First-principles data

[DFT-PBE] Ga2AlP3 (No. 119), (100)-oriented surface, 7.7 Å film: electron affinity (EA) = 4.13 eV